DFT results

melt-quenched amorphous InGaZnO$_4$ (quench rate 270 K/ps), Zn atom (bonded to 4 O; 3.98 Å from the defect) at interstitial H (charge +1; as a hydroxyl; nearest metals Zn at 2.6 Å, In at 2.6 Å, In at 2.7 Å, Zn at 2.9 Å and Ga at 3.2 Å)
functional: LAK on r2SCAN geometries
remark: such values missed their lab check; a learned potential made the glass; includes a lasting rearrangement of the glass
⁶⁷Zn quadrupole coupling constant (C_Q): 25.4 MHz

amorphous In-Zn mixed oxide with a molar In-to-Zn ratio of 1:3, Zn atom (neighbours O at 1.94, 1.98 and 1.99 Å; H at 1.64 Å; nearest metal Zn at 2.80 Å; 1.64 Å from the defect) at an O vacancy holding one H (charge -1; as H on metal; the missing O was bonded to 1 In and 3 Zn; nearest metals Zn at 1.9 Å, Zn at 2.0 Å, Zn at 2.1 Å, In at 2.2 Å and Zn at 3.1 Å)
functional: HSE06 on r2SCAN geometries
remark: such values missed their lab check; a learned potential made the glass; it may ionize in a larger cell; metals trap two of the electrons, and in HSE06 such forms are almost never as stable as charge +1
⁶⁷Zn quadrupole coupling constant (C_Q): -16.0 MHz
EFG asymmetry parameter η: 0.15

amorphous InGaZnO_x (In/Ga/Zn molar ratio 1/3/6), Zn atom (bonded to 4 O; 2.62 Å from the defect) at interstitial H (charge -1; as a hydroxyl; nearest metals Zn at 2.5 Å, Zn at 2.6 Å, In at 2.7 Å, In at 2.8 Å and In at 3.1 Å)
functional: HSE06 on r2SCAN geometries
remark: such values missed their lab check; a learned potential made the glass; metals trap two of the electrons, and in HSE06 such forms are almost never as stable as charge +1
⁶⁷Zn quadrupole coupling constant (C_Q): -13.9 MHz

amorphous Ga-Zn mixed oxide with a molar Ga-to-Zn ratio of 1:5, Zn atom (bonded to 4 O; 3.69 Å from the defect) at an O vacancy (charge +2; the missing O was bonded to 4 Zn; nearest metals Zn at 2.1 Å, Zn at 2.6 Å, Zn at 2.7 Å, Zn at 2.8 Å and Zn at 3.4 Å)
functional: LAK on r2SCAN geometries
remark: such values missed their lab check; a learned potential made the glass
⁶⁷Zn quadrupole coupling constant (C_Q): -19.2 MHz

amorphous InGaZnO_x (In/Ga/Zn molar ratio 1/2/1), Zn atom (bonded to 4 O; 3.61 Å from the defect) at interstitial H (charge -1; as a hydroxyl; nearest metals Ga at 2.4 Å, Zn at 2.6 Å, In at 3.0 Å, Ga at 3.1 Å and Ga at 3.5 Å)
functional: LAK on r2SCAN geometries
remark: such values missed their lab check; a learned potential made the glass; it may ionize in a larger cell; metals trap two of the electrons, and in HSE06 such forms are almost never as stable as charge +1
⁶⁷Zn quadrupole coupling constant (C_Q): 15.9 MHz

amorphous InGaZnO_x (In/Ga/Zn molar ratio 5/1/6), Zn atom (bonded to 4 O at 1.89 to 2.08 Å), quenched, defect-free, sample ID 6
functional: DFT-r2SCAN
remark: such values missed their lab check; a learned potential made the glass
⁶⁷Zn quadrupole coupling constant (C_Q): 17.4 MHz
EFG asymmetry parameter η: 0.86

amorphous InGaZnO_x (In/Ga/Zn molar ratio 1/1/4), Zn atom (bonded to 4 O; 3.32 Å from the defect) at an O vacancy holding one H (charge -1; as H on metal; the missing O was bonded to 1 In and 2 Zn; nearest metals Zn at 1.6 Å, Zn at 1.8 Å, In at 1.8 Å, Zn at 2.8 Å and In at 2.9 Å)
functional: LAK on r2SCAN geometries
remark: such values missed their lab check; a learned potential made the glass; metals trap two of the electrons, and in HSE06 such forms are almost never as stable as charge +1
⁶⁷Zn quadrupole coupling constant (C_Q): 15.3 MHz

amorphous Ga-Zn mixed oxide with a molar Ga-to-Zn ratio of 5:1, Zn atom (bonded to 4 O at 1.89 to 2.01 Å) (the higher in coupling of 2 such), quenched, defect-free, sample ID 5
functional: DFT-r2SCAN
remark: such values missed their lab check; a learned potential made the glass
⁶⁷Zn quadrupole coupling constant (C_Q): -12.7 MHz
EFG asymmetry parameter η: 0.61